First-principles data

compound & case & functional & remark & result \\
\hline
wet-etch step in which aqueous F⁻ breaks the Zr-O bond of the ZrO₂ cluster model Zr(OH)₂F-OZr(OH)₃ & 3 additional explicit water molecules, 1 M etchant, pathway in which the metal first binds the incoming group & ωB97M-V/SMD//B3LYP-D4 & this method missed its lab check; the metal has fewer neighbors than in many solids, so may react far more easily than its film; the metal may hold too few waters; ωB97M-V's barriers on metals are below measured ones; forms with a further bridge, which can be much lower, were left out & gas-phase electronic part of the Gibbs energy barrier at 25 °C 52.8 kJ/mol; continuum solvation part of the Gibbs energy barrier at 25 °C -2.4 kJ/mol; zero-point part of the Gibbs energy barrier at 25 °C 3.1 kJ/mol; thermal enthalpy part of the Gibbs energy barrier at 25 °C -2.7 kJ/mol; entropic (-TΔS) part of the Gibbs energy barrier at 25 °C 5.8 kJ/mol \\
Zr-substituted anatase TiO₂ (1 Zr on Ti sites per 8 formula units) & epitaxial (101) film, 0% in-plane biaxial strain, P4̄2m symmetry & LDA & not checked against measurements & strain energy relative to the stress-free cell 0.0 meV per formula unit; mean in-plane stress (positive if tensile) 0.0 GPa \\
low-density amorphous structure of InGaZnO₄ at 4.75 grams per cubic centimetre & O atom (bonded to 1 In, 1 Ga and 1 Zn; 3.21 Å from the defect) at an O vacancy holding two H (charge 0; as two H on metals; the missing O was bonded to 2 In and 1 Zn; nearest metals In at 2.1 Å, In at 2.5 Å, Zn at 2.5 Å, Zn at 2.6 Å and Zn at 3.7 Å) & r²SCAN & not checked against measurements; a learned potential made the glass; with the core hole its sign may differ & initial-state O 1s binding-energy shift (relative to its element's mean in the defect-free film) 0.15 eV; initial-state O 1s binding-energy shift (relative to the same atom without the defect) 0.00 eV \\
amorphous In-Ga-Zn oxide (In:Ga:Zn = 4:1:1) & H atom (of a hydroxyl; nearest O at 0.978 and 1.96 Å; its O has In at 2.13 Å (which has 5 O), In at 2.25 Å (6 O), In at 2.53 Å (6 O)) at interstitial H (charge +1; as a hydroxyl; nearest metals In at 2.4 Å, In at 2.6 Å, In at 2.7 Å, Zn at 2.7 Å and In at 3.1 Å) & HSE06 on r2SCAN geometries & such values missed their lab check, which had only other elements; a learned potential made the glass & quadrupole coupling C_Q of ²H 0.261 MHz; field-gradient asymmetry η 0.04 \\
O-vacancy defect in an a-In-Ga-O film composition of In:Ga = 1:2 (atomic) & sample #2, 180 atoms & HISS + transition-state theory with r2SCAN prefactors & a learned potential made the glass; not checked against measurements; corrected for the glass's own relaxation & activation energy of the defect's diffusivity (charge +2, 100 to 400 °C) 1.77 eV; log10 of the diffusivity's Arrhenius prefactor in cm²/s (charge +2, 100 to 400 °C) -1.2 \\
NO on CoSi(100) with mixed Co/Si termination & 1.17 nm² surface supercell & RPBE//rev-vdW-DF2 & not checked against measurements; a forced packing, past saturation & mean adsorption energy per adsorbate (negative if bound) (15.4 per nm²) -0.44 eV \\
gaseous Ta(SiMe3)F3 & name: trifluoro(trimethylsilyl)tantalum & ωB97M-V//ωB97X-D3(BJ) & not checked against measurements & adiabatic electron affinity 1.19 eV \\
an isolated pair of neutral K and Pd atoms & lowest electronic state found & scalar-relativistic r2SCAN & - & highest occupied orbital energy (0.6 Å apart) -2.11 eV; highest occupied orbital energy (0.7 Å apart) -3.32 eV; highest occupied orbital energy (0.8 Å apart) -3.44 eV; highest occupied orbital energy (0.9 Å apart) -3.42 eV; highest occupied orbital energy (1 Å apart) -3.42 eV; highest occupied orbital energy (1.1 Å apart) -3.39 eV \\
splitting of chemisorbed SiF₂I₂ into adsorbed SiFI₂ and a fluorine adatom on Si-terminated C54-type TiSi₂(111) & - & RPBE//rev-vdW-DF2 & not checked against measurements & reaction energy (each species adsorbed separately) -0.37 eV \\
clean Mo(110) surface & MoO2Cl2 adsorbed on a full inhibitor layer of pivalic acid (bound by tBuCOOH → C5H9O* + O* + ½ H2; 2.6 per nm²), less one molecule per cell,, 1.54 nm² surface unit cell & optB88-vdW//r2SCAN+rVV10 & not checked against measurements & molecular adsorption energy (negative if bound) -3.83 eV \\
Cl⁺ fragment ion production via e⁻ + AlCl₂(NC₄H₈) → AlCl(NC₄H₈) + Cl⁺ + 2e⁻ in the gas phase & ligand: pyrrolidino & PBE0-D3(BJ)//ωB97X-D3(BJ) & not checked against measurements & thermochemical threshold energy at 0 K 17.94 eV \\
non-crystalline In–Ga–Zn oxide with [In]:[Ga]:[Zn] = 2:1:2 & O atom (neighbours Ga at 1.80 Å (which has 4 O), Ga at 1.89 Å (3 O), Zn at 1.95 Å (5 O); 3.0 Å from the defect) at an O vacancy holding one H (charge -1; as H on metal; the missing O was bonded to 1 In, 1 Ga and 2 Zn; nearest metals Ga at 1.5 Å, In at 1.9 Å, Zn at 2.2 Å, In at 3.0 Å and In at 3.6 Å) & LAK ΔSCF on r2SCAN geometries & not checked against measurements; a learned potential made the glass; metals trap two of the electrons, and in HSE06 such forms are almost never as stable as charge +1; without the cell's charged background, about 0.2 eV higher per unit of positive charge & core-level O 1s binding-energy shift (relative to its element's mean in the defect-free film) -0.13 eV \\